Q: What does r2SCAN+rVV10 give for a full inhibitor layer of aniline (bound by aniline → C6H6N* + ½ H2) on (2×1) oxygen-covered W(110) surface (½ ML in threefold sites) (A = 1.70 nm², θ = 3.5 molecules nm⁻²)?
A: The mean N-W bond length to the surface is 2.19 Å, the mean q$_B$ of the largest adsorbed fragment of each molecule is -0.47 e and the Δμ per cell vs. the uninhibited surface (positive for positive end outward) is 1.04 e Å.